DFT results

According to PBE+D3(BJ), Mo2SSe3 (No. 187) ((0001) plane strained biaxially by -1.5%) has an electron effective mass of 0.60 electron masses. At the PET-MAD-S 1.6 (machine-learned potential) level, magnesium zinc sulfide (MgZn3S4) (No. 156) (uniaxial [0001] strain of -1.2%) shows a volume of 20.3 Å³ per atom. At the GFN1-xTB (tight binding) level, In4AsN3 (No. 215) (uniaxial [111] strain of +2.25%) (remark: without LO-TO splitting) shows a highest zone-center phonon of 413 cm⁻¹. According to HSE06@PBE, a sheet of BiSbSe3 has a theoretical smallest direct gap of 1.312 eV. At the LDA (VWN) level, the Ti-W-Mo-Al compound TiWMoAl (No. 216) shows a density of states within about 0.2 eV of the Fermi level of 1.072 states/eV per atom and a mean Fermi velocity of 2.404 10⁵ m/s. According to DFT (PBEsol), Au2PdIn (P4/mmm) (-3% biaxial strain in the (001) plane) has a volume of 16.9 Å³ per atom. According to SevenNet-l3i5 (machine-learned potential), bismuth titanium oxide (BiTiO3) (No. 160) has a bulk modulus of 86 GPa. According to PBE+SOC, Li2F (P-3m1) has a lowest optical phonon at the zone centre (negative if imaginary) of 237.8 cm⁻¹. According to DFT (PBEsol), InVO4 (Cmmm) has a theoretical band gap of 0.59 eV. According to PBE+U, Ni4BiB3O10 (No. 8) has a lattice constant a of 7.663 Å, a lattice constant b of 15.66 Å, a lattice constant c of 3.230 Å and a β of the conventional cell of 101.1 °. According to SevenNet-l3i5 (machine-learned potential), PbZnSeTe (No. 160) has a formation energy of -0.37 eV per atom. At the PET-OMat-S (machine-learned potential) level, the Co-Pt-Ni compound CoPt2Ni (No. 47) ((100) plane strained biaxially by -1.5%) shows an energy relative to the unstrained cell of 6.976 meV/atom and a mean in-plane stress, positive in tension of -5.634 GPa. At the DFT (PBE) level, sodium orthostannate (Na4SnO4) (No. 2) shows a lattice constant a of 5.950 Å, a lattice constant b of 5.963 Å, a lattice constant c of 8.970 Å, a density of 3.255 g/cm³, a mean distance to the nearest neighbour of 2.154 Å and a shortest distance from O to its first shell of neighbours of 1.970 Å. At the DFT-LDA level, indium scandium zinc oxide (InScZnO4) (No. 160) ((0001) plane strained biaxially by +2%) (remark: doubtful) shows a hole mass (harmonic mean over directions) of 0.715 m_e and an energy relative to the unstrained cell of 9.428 meV/atom. At the PBE+D3(BJ) level, Zn2Sb2Te5 (No. 164) shows a density of 6.862 g/cm³, a mean distance to the nearest neighbour of 2.902 Å, a lattice constant a of 4.151 Å, a lattice constant c of 16.41 Å and a mean distance from the Zn site to its 6 nearest neighbours of 2.858 Å. According to vdW-DF2, CaHfPt10 (P6/mmm) has a density of states within about 0.4 eV of the Fermi level of 0.753 states/eV per atom.